DFT results

Rh2Zn3Sn2 (#194), (10-10) surface
functional: DFT-r2SCAN
work function Φ: 4.50 eV

Ta3Nb2Ru (#74), (1 2 3) surface
functional: DFT-r2SCAN
work function Φ: 4.57 eV

GdCuSb2 (P4/nmm), (001) surface
functional: DFT-r2SCAN
work function Φ: 4.85 eV

rock-salt PaAs, (1 0 0) surface
functional: DFT-r2SCAN
work function Φ: 3.18 eV

V5GeSi2 (#140), (1 0 2) surface
functional: DFT-r2SCAN
work function Φ: 4.33 eV

ZrMn2 (#194), (21-30) surface
functional: DFT-r2SCAN
work function Φ: 3.79 eV

InIrO4 (#13), (0 1 0) surface
functional: r2SCAN+rVV10
work function Φ: 5.43 eV

YAlSi (#63), (1 3 0) surface
functional: DFT-r2SCAN
work function Φ: 3.92 eV

Ca2Zn5Si (#38), (0 1 0) surface
functional: DFT-r2SCAN
work function Φ: 3.49 eV

Zr5Ge4 (#92), (1 0 1) surface
functional: DFT-r2SCAN
work function Φ: 4.42 eV

Pd8Al (#139), (1 1 0) surface
functional: DFT-r2SCAN
work function Φ: 4.91 eV

Ni2Ga (#194), (21-31) surface, nonmagnetic calculation
functional: DFT-r2SCAN
work function Φ: 4.72 eV

V3AsN (#63), (1 3 0) surface
functional: DFT-r2SCAN
work function Φ: 4.12 eV

Ta2FeAl3 (#194), (10-11) surface
functional: DFT-r2SCAN
work function Φ: 4.29 eV

Nb3Tc (P4/mmm), (103) surface
functional: DFT-r2SCAN
work function Φ: 4.15 eV

NaTl-type LiZn (#227), (1 0 0) surface
functional: DFT-PBEsol
work function Φ: 3.32 eV

Co4Ga3Ge (#123), (0 0 1) surface
functional: DFT-r2SCAN
work function Φ: 4.58 eV

TaCu (#129), (1 1 4) surface
functional: r2SCAN+rVV10
work function Φ: 4.37 eV

Hf3Si (P42/n), (130) surface
functional: r2SCAN+rVV10
work function Φ: 3.78 eV

MnFe4Ga (#2), (-2 2 1) surface
functional: DFT-r2SCAN
work function Φ: 4.59 eV

Ti2TaMo2 (#166), (11-26) surface
functional: DFT-r2SCAN
work function Φ: 3.80 eV

LiMgPtAl (#216), (2 1 0) surface
functional: DFT-r2SCAN
work function Φ: 3.68 eV

Ca2Al3Si (R-3m), (02-21) surface
functional: DFT-r2SCAN
work function Φ: 3.52 eV

Ni2CrS4 (Imma), (011) surface
functional: DFT-r2SCAN
work function Φ: 5.20 eV